Q: What does full matrix elements in PBEsol, on HSE06's bands give for CaAl2Si2-type As₂BaMg₂ [P-3m1] (carriers: holes)?
A: The hole mobility calculated with full matrix elements is 71 cm² V⁻¹ s⁻¹.

Q: What does full matrix elements in PBEsol, on HSE06's bands give for chalcopyrite AlCuTe₂?
A: The hole mobility calculated with full matrix elements is 330 cm² V⁻¹ s⁻¹.

Q: What does full matrix elements in PBEsol, on HSE06's bands give for BN [F-43m] (carriers: holes)?
A: The hole mobility calculated with full matrix elements is 360 cm² V⁻¹ s⁻¹.

Task: estimate the full matrix elements in PBEsol, on HSE06's bands result for TmZr2Pt2AgSn3 [P3m1] (carriers: holes).
Answer: hole mobility calculated with full matrix elements 110 cm² V⁻¹ s⁻¹

Task: estimate the full matrix elements in PBEsol, on HSE06's bands result for MoS2 [P63/mmc].
Answer: hole mobility calculated with full matrix elements 450 cm² V⁻¹ s⁻¹

Task: estimate the full matrix elements in PBEsol, on HSE06's bands result for SbScTe₃ [Pnma] (remark: not converged).
Answer: hole mobility calculated with full matrix elements 74 cm² V⁻¹ s⁻¹

Task: estimate the full matrix elements in PBEsol, on HSE06's bands result for ZrOS [P213] (carriers: holes).
Answer: hole mobility calculated with full matrix elements 45 cm² V⁻¹ s⁻¹

Q: What does full matrix elements in PBEsol, on HSE06's bands give for InS [Pnnm]?
A: The hole mobility calculated with full matrix elements is 66 cm² V⁻¹ s⁻¹.

Task: estimate the full matrix elements in PBEsol, on HSE06's bands result for Be₃Se₄Zn [Pmm2] (carriers: holes).
Answer: hole mobility calculated with full matrix elements 130 cm² V⁻¹ s⁻¹

Task: estimate the full matrix elements in PBEsol, on HSE06's bands result for chalcopyrite BCuTe₂ (carriers: holes).
Answer: hole mobility calculated with full matrix elements 3100 cm² V⁻¹ s⁻¹

Q: What does full matrix elements in PBEsol, on HSE06's bands give for wurtzite GeSi [P63mc] (carriers: holes)?
A: The hole mobility calculated with full matrix elements is 4400 cm² V⁻¹ s⁻¹.

Q: What does full matrix elements in PBEsol, on HSE06's bands give for AlAs₂In [R3m] (carriers: holes)?
A: The hole mobility calculated with full matrix elements is 430 cm² V⁻¹ s⁻¹.